Computed values

tetragonal ordered CrRuFeIn<sub>0.5</sub>Ga<sub>0.5</sub> (P-4m2), 1:1 superlattice | r²SCAN | net moment: 1.0 μB per atom